Formula	Symmetry	Case	Functional	Remark	Result
cubic Sr<sub>2</sub>HgGe	Fm-3m	-	DFT-r2SCAN	-	atomic volume 29.8 A^3/atom
Ca2Ag7AuP4	Pm	-	DFT-r2SCAN	-	smallest first-neighbour distance of phosphorus 2.454 Å; maximum first-shell bond length around phosphorus 2.710 Å
monoclinic Sr<sub>2</sub>Bi<sub>2</sub>O<sub>2</sub>Se<sub>3</sub>	C2/m	under biaxial strain of +1.5% in the (001) plane	DFT-PBEsol	doubtful	conduction-band effective mass 0.31 m_0
orthorhombic YGe<sub>3</sub>	Cmcm	P = 2 GPa	DFT-PBEsol	-	atomic volume 19.6 A^3/atom